Simulation summary

[r2SCAN+rVV10] germanium(II) sulfide in Pmc2_1: shear modulus = 26 GPa, Young's modulus = 62 GPa
[LDA] La5Sn3Se (lanthanum tin selenide) in P6_3/mcm: shear modulus = 33 GPa, Young's modulus = 83 GPa
[r²SCAN] ScGaO3 (scandium gallium oxide) in Pnma: shear modulus = 94 GPa, Young's modulus = 245 GPa
[r2SCAN+U] SnV2O7 in Pa-3: shear modulus = 32 GPa, Young's modulus = 82 GPa